DFT results

r2SCAN with semicore states predicts that an O atom (bonded to 2 Ga and 1 Zn at 1.85 to 2.04 Å) in amorphous indium gallium zinc oxide with an atomic ratio of In:Ga:Zn = 1:1:2 (defect-free, quenched sample 6) (remark: such values missed their lab check; a learned potential made the glass) has a quadrupole coupling C_Q of ¹⁷O of 5.86 MHz.
DFT (r2SCAN) predicts that an O atom (bonded to 2 In and 1 Zn; 3.28 Å from the defect) at an O vacancy holding two H (charge +2; as one H on metal and a hydroxyl; the missing O was bonded to 1 In, 1 Ga and 2 Zn; nearest metals In at 1.8 Å, Zn at 2.0 Å, Zn at 2.2 Å, Ga at 2.4 Å and Zn at 3.6 Å) in amorphous indium gallium zinc oxide with an atomic ratio of In:Ga:Zn = 2:1:1 (remark: such values missed their lab check; a learned potential made the glass) has a quadrupole coupling C_Q of ¹⁷O of 4.98 MHz and a field-gradient asymmetry η of 0.26.
LAK on r2SCAN geometries gives an O atom (bonded to 1 Ga and 2 Zn at 1.84 to 2.02 Å) in amorphous indium gallium zinc oxide with an atomic ratio of In:Ga:Zn = 1:1:4 (defect-free, quenched sample 1) (remark: such values missed their lab check; a learned potential made the glass) a quadrupole coupling C_Q of ¹⁷O of 3.50 MHz.
HSE06 on r2SCAN geometries gives an O atom (bonded to 1 In and 2 Ga; 2.78 Å from the defect) at an O vacancy holding one H (charge -1; as H on metal; the missing O was bonded to 1 Ga and 2 Zn; nearest metals Ga at 1.8 Å, Zn at 2.0 Å, Zn at 2.7 Å, Ga at 3.0 Å and Ga at 3.3 Å) in amorphous InGaZnO4 generated with a cooling rate of 3 K/ps (remark: such values missed their lab check; a learned potential made the glass; metals trap two of the electrons, and in HSE06 such forms are almost never as stable as charge +1; includes a lasting rearrangement of the glass) a quadrupole coupling C_Q of ¹⁷O of 4.74 MHz.
LAK on r2SCAN geometries predicts that an O atom (bonded to 2 In and 2 Zn at 2.02 to 2.20 Å) in amorphous indium gallium zinc oxide with an atomic ratio of In:Ga:Zn = 10:1:1 (defect-free, quenched sample 3) (remark: such values missed their lab check; a learned potential made the glass; the sign means little, as η is near 1) has a quadrupole coupling C_Q of ¹⁷O of 2.30 MHz.
HSE06 on r2SCAN geometries predicts that an O atom (bonded to 1 In and 2 Ga at 1.85 to 2.05 Å) in amorphous indium gallium oxide with an atomic In:Ga ratio of 1:1 (defect-free, quenched sample 1) (remark: such values missed their lab check; a learned potential made the glass) has a quadrupole coupling C_Q of ¹⁷O of 5.92 MHz.
DFT (r2SCAN) gives an O atom (bonded to 2 Ga and 1 Zn; 3.02 Å from the defect) at an O vacancy holding two H (charge 0; as two H on metals; the missing O was bonded to 1 In, 1 Ga and 2 Zn; nearest metals Zn at 2.0 Å, Zn at 2.0 Å, Ga at 2.5 Å, In at 2.8 Å and Zn at 3.1 Å) in amorphous In-Ga-Zn oxide (In:Ga:Zn = 2:1:2) (remark: such values missed their lab check; a learned potential made the glass; includes a lasting rearrangement of the glass) a quadrupole coupling C_Q of ¹⁷O of 5.80 MHz and a field-gradient asymmetry η of 0.37.
HSE06 on r2SCAN geometries predicts that an O atom (bonded to 2 In and 1 Zn; to 2 In and 2 Zn without the defect; 1.71 Å from the defect) at an O vacancy holding two H (charge +2; as one H on metal and a hydroxyl; the missing O was bonded to 3 In and 1 Zn; nearest metals In at 2.1 Å, In at 2.1 Å, In at 2.6 Å, Zn at 2.7 Å and In at 3.6 Å) in amorphous In-Ga-Zn oxide (In:Ga:Zn = 5:1:3) (remark: such values missed their lab check; a learned potential made the glass; includes a lasting rearrangement of the glass) has a quadrupole coupling C_Q of ¹⁷O of 3.56 MHz.
HSE06 on r2SCAN geometries predicts that an O atom (bonded to 3 In and 1 Zn; 2.37 Å from the defect) at interstitial H (charge +1; as a hydroxyl; nearest metals In at 2.6 Å, In at 2.6 Å, In at 2.7 Å, In at 3.1 Å and In at 3.3 Å) in amorphous In-Ga-Zn oxide (In:Ga:Zn = 3:1:2) (remark: such values missed their lab check; a learned potential made the glass) has a quadrupole coupling C_Q of ¹⁷O of -2.69 MHz.
DFT (r2SCAN) predicts that an O atom (bonded to 1 In and 2 Ga at 1.82 to 2.12 Å) in amorphous indium gallium zinc oxide with an atomic ratio of In:Ga:Zn = 1:3:2 (defect-free, quenched sample 1) (remark: such values missed their lab check; a learned potential made the glass) has a quadrupole coupling C_Q of ¹⁷O of 4.35 MHz and a field-gradient asymmetry η of 0.18.
LAK on r2SCAN geometries gives an O atom (bonded to 2 In, 1 Ga and 1 Zn; 3.48 Å from the defect) at interstitial H (charge +1; as a hydroxyl; nearest metals Zn at 2.5 Å, In at 2.7 Å, Zn at 2.7 Å, In at 2.8 Å and Zn at 2.8 Å) in amorphous In-Ga-Zn oxide (In:Ga:Zn = 3:1:1) (remark: such values missed their lab check; a learned potential made the glass) a quadrupole coupling C_Q of ¹⁷O of 1.42 MHz.
LAK on r2SCAN geometries predicts that an O atom (of a hydroxyl; neighbours Ga at 1.91 Å (which has 5 O), Zn at 1.97 Å (3 O); H at 0.970 Å; 0.97 Å from the defect) at interstitial H (charge -1; as a hydroxyl; nearest metals Ga at 2.4 Å, Zn at 2.4 Å, Zn at 2.7 Å, Zn at 3.1 Å and Zn at 3.2 Å) in amorphous Ga-Zn oxide (Ga:Zn = 1:1) (remark: such values missed their lab check; a learned potential made the glass; metals trap two of the electrons, and in HSE06 such forms are almost never as stable as charge +1; includes a lasting rearrangement of the glass; the sign means little, as η is near 1) has a quadrupole coupling C_Q of ¹⁷O of 6.83 MHz and a field-gradient asymmetry η of 0.99.
HSE06 on r2SCAN geometries predicts that an O atom (bonded to 2 In and 2 Ga at 1.89 to 2.36 Å) in amorphous In-Ga-Zn oxide (In:Ga:Zn = 2:2:1) (defect-free, quenched sample 2) (remark: such values missed their lab check; a learned potential made the glass; the sign means little, as η is near 1) has a quadrupole coupling C_Q of ¹⁷O of 3.03 MHz.
HSE06 on r2SCAN geometries gives an O atom (bonded to 2 In and 2 Ga; to 2 In and 1 Ga without the defect; 3.05 Å from the defect) at an O vacancy holding two H (charge +2; as one H on metal and a hydroxyl; the missing O was bonded to 2 In, 1 Ga and 1 Zn; nearest metals Zn at 2.0 Å, Ga at 2.1 Å, In at 2.5 Å, In at 2.9 Å and Ga at 3.2 Å) in amorphous indium gallium zinc oxide with an atomic ratio of In:Ga:Zn = 1:2:1 (remark: such values missed their lab check; a learned potential made the glass) a quadrupole coupling C_Q of ¹⁷O of -3.58 MHz.
HSE06 on r2SCAN geometries gives an O atom (bonded to 2 In and 1 Ga; 3.59 Å from the defect) at interstitial H (charge -1; as a hydroxyl; nearest metals Ga at 2.3 Å, In at 2.4 Å, In at 2.6 Å, Zn at 2.7 Å and In at 2.7 Å) in amorphous indium gallium zinc oxide with an atomic ratio of In:Ga:Zn = 4:1:1 (remark: such values missed their lab check; a learned potential made the glass; metals trap two of the electrons, and in HSE06 such forms are almost never as stable as charge +1) a quadrupole coupling C_Q of ¹⁷O of 5.72 MHz.
LAK on r2SCAN geometries predicts that an O atom (neighbours In at 2.16 Å (which has 5 O), In at 2.27 Å (5 O), In at 2.29 Å (6 O), In at 2.38 Å (6 O); 2.02 Å from the defect) at an O vacancy (charge +2; the missing O was bonded to 3 In and 1 Ga; nearest metals In at 2.0 Å, In at 2.4 Å, In at 2.7 Å, Ga at 2.9 Å and In at 3.2 Å) in amorphous indium gallium zinc oxide with an atomic ratio of In:Ga:Zn = 4:2:3 (remark: such values missed their lab check; a learned potential made the glass) has a quadrupole coupling C_Q of ¹⁷O of 1.38 MHz and a field-gradient asymmetry η of 0.06.